Simulation summary

Q: What does DFT (r2SCAN) give for the gold arsenide Au$_{5}$As (Amm2)?
A: The formation enthalpy is 0.13 eV/atom.

Q: What does DFT (r2SCAN) give for Ti$_{2}$CrGa intermetallic (P4/mmm)?
A: The formation enthalpy is -0.28 eV/atom.